Calculated properties

crystal	system	method	remark	interatomic distance from the attacked Hf center to the leaving-group O [angstrom]	Hf–Cl distance (attacked atom to the molecule's Cl) [angstrom]	distance d(Cl–H) between the molecule's Cl and the H being transferred [angstrom]	distance between the leaving O and the transferred H [angstrom]
Hf2Si2O5N2 (amorphous)	reaction Hf-O + HCl → Hf-Cl + H-O of one molecule with one Hf-O bond, product state, one 1.96 Å Hf–O bond chosen for a low-energy product, attacked Hf bonded to 6 O, leaving O bonded to 2 Hf at 147° to the reacting bond	r2SCAN+rVV10	a learned potential made the glass; other bonds change too; the molecule splits at another bond first; the attacked bond doesn't fully break	2.16	2.60	4.37	1.02